Compound, Symmetry, System, Method, Remark, Result
rhombohedral lithium tantalate, -, "interstitial As (Asᵢ) diffusion, q = +5", r2SCAN meta-GGA, "The lowest form's or the saddle's largest moves, in the smaller cell and then in HSE06, add up to over 0.8 Å, so HSE06's value is less sure", migration barrier for 3D diffusion 3.16 eV
silicon (Si), -, "interstitial F (Fᵢ) diffusion, q = -1", r2SCAN meta-GGA, not checked against measurements, activation energy for 3D migration 0.61 eV
α-quartz germanium dioxide, -, "interstitial Pd (Pdᵢ) diffusion, q = 0", r2SCAN meta-GGA, this method missed its lab check, migration energy barrier in the [0 0 1] direction 0.44 eV
In2O3, -, "La migration by the interstitial mechanism, bixbyite, charge +3", HSE06 hybrid DFT, this method missed its lab check, activation energy for 3D migration 2.11 eV
gallium phosphide (GaP), -, "diffusion of P-site Se via P vacancies, q = +2", HSE06 hybrid DFT, "The guest and the vacancy have formal charges of one sign, so they may repel, and be kept together only by the definition; The lowest form's or the saddle's largest moves, in the smaller cell and then in HSE06, add up to over 0.8 Å, so HSE06's value is less sure", migration barrier for 3D diffusion 2.96 eV
stannite Cu₂CdSiTe₄, I4̄2m, "interstitial Cu (Cuᵢ) diffusion, ion charge: 1, path: the easiest", HSE06 on a learned potential's paths, -, diffusion barrier 0.18 eV
ordered zinc-blende Si₀.₅Ge₀.₅, -, "interstitial Sn (Snᵢ) diffusion, q = 0", HSE06 hybrid DFT, -, activation energy for 3D migration 1.21 eV
corundum alumina, -, "interstitial Na (Naᵢ) diffusion, q = +1", RPA+ on HSE06's orbitals, this method missed its lab check, diffusion barrier in the (0 0 1) plane 2.79 eV
perovskite barium stannate, -, "interstitial Ba (Baᵢ) diffusion, ion charge: 2, path: the easiest", r²SCAN on a learned potential's paths, -, diffusion barrier 0.69 eV
rhombohedral lanthanum aluminate, -, "interstitial Zr (Zrᵢ) diffusion, q = +4", r2SCAN meta-GGA, "In r2SCAN a form with the displaced host atom further from the guest, or the host further rearranged, lies up to 0.5 eV below the lowest compact form", migration barrier for 3D diffusion 3.02 eV
zinc-blende boron nitride, -, "interstitial K (Kᵢ) diffusion, q = +1", RPA+ on HSE06's orbitals, The program warned of close_contact; this method missed its lab check, activation energy for 3D migration 1.50 eV
anatase titanium dioxide, -, "interstitial Ge (Geᵢ) diffusion, q = +4", CCSD(T) embedded in RPA+, this method missed its lab check, activation energy for 3D migration 1.38 eV
β-silicon nitride, -, "interstitial Be (Beᵢ) diffusion, q = +2", CCSD(T) embedded in RPA+, this method missed its lab check, migration energy barrier in the [0 0 1] direction 0.15 eV
zinc telluride (ZnTe), -, "interstitial Pt (Ptᵢ) diffusion, q = 0", RPA+ on r²SCAN's orbitals, this method missed its lab check, activation energy for 3D migration 0.55 eV
ZnSe, F-43m, "Cl migration by the vacancy mechanism, zinc-blende, on Se's site, paired with a vacancy of Se, charge +1", r2SCAN meta-GGA, -, migration barrier for 3D diffusion 2.23 eV
La2 O9 W2, P1̄, "La vacancy migration, ion charge: 3, path: the easiest", HSE06 on a learned potential's paths, -, diffusion barrier 2.88 eV
zircon-type ZrSiO₄, -, "interstitial C (Cᵢ) diffusion, q = +4", HSE06 hybrid DFT, this method missed its lab check, migration energy barrier in the [0 0 1] direction 2.08 eV
orthorhombic disilicon dinitride oxide, -, "interstitial Cu (Cuᵢ) diffusion, q = +1", HSE06 hybrid DFT, this method missed its lab check, migration energy barrier in the [0 0 1] direction 0.25 eV
InP, -, "Ge migration by the interstitial mechanism, zinc-blende, charge +2", CCSD(T) embedded in RPA+, -, activation energy for 3D migration 1.30 eV
La2O3, P-3m1, "Sn migration by the vacancy mechanism, hexagonal, on La's site, paired with a vacancy of La, charge -2", HSE06 hybrid DFT, -, migration energy in the (0 0 1) plane 1.41 eV; highest saddle-point energy for solute jumps 1.41 eV
SrTiO3, -, "B migration by the interstitial mechanism, tetragonal, charge +3", RPA+ on HSE06's orbitals, this method missed its lab check, activation energy for 3D migration 1.91 eV
gallium nitride (GaN), -, "interstitial Br (Brᵢ) diffusion, q = -1", r2SCAN meta-GGA, -, migration barrier for 3D diffusion 1.38 eV
bulk 2H-molybdenum disulfide, -, "interstitial He (Heᵢ) diffusion, q = 0", r2SCAN meta-GGA, -, migration energy in the (0 0 1) plane 0.90 eV
4H-silicon carbide, -, "interstitial Ru (Ruᵢ) diffusion, q = 0", RPA+ on r²SCAN's orbitals, this method missed its lab check, diffusion barrier in the (0 0 1) plane 1.71 eV
gallium arsenide (GaAs), -, "diffusion of Ga-site Ge via Ga vacancies, q = -2", HSE06 hybrid DFT, this method missed its lab check, activation energy for 3D migration 2.38 eV
wurtzite beryllium oxide, -, "interstitial Co (Coᵢ) diffusion, q = +1, unpaired electrons: 2", r2SCAN meta-GGA, -, migration energy in the (0 0 1) plane 0.98 eV; 3D migration energy E_m (upper bound) 1.40 eV
GaNbO4, C2/m, "Ga migration by the vacancy mechanism, charge: 3, path: the easiest", HSE06 on a learned potential's paths, -, diffusion barrier 1.48 eV
rhombohedral yttrium oxyfluoride, -, "F vacancy migration, q = +1", HSE06 hybrid DFT, not checked against measurements, migration energy for a single jump over the shortest distance (2.58 Å) 0.10 eV
magnesium oxide (MgO), -, "interstitial Co (Coᵢ) diffusion, q = 0, unpaired electrons: 1", RPA+ on HSE06's orbitals, this method missed its lab check, activation energy for 3D migration 0.10 eV
β-gallium oxide, -, "interstitial Sn (Snᵢ) diffusion, q = +2", RPA+ on HSE06's orbitals, this method missed its lab check, migration energy barrier in the [0 1 0] direction 1.13 eV
SnO2, -, "V migration by the interstitial mechanism, rutile, charge +4, unpaired electrons: 1", RPA+ on r²SCAN's orbitals, this method missed its lab check, migration energy barrier in the [0 0 1] direction 0.69 eV
ZnS, F-43m, "V migration by the interstitial mechanism, zinc-blende, charge +2, unpaired electrons: 3", r2SCAN meta-GGA, "By the program's test, r2SCAN's top is a crossing of two electronic states, and not a smooth saddle", migration barrier for 3D diffusion 1.64 eV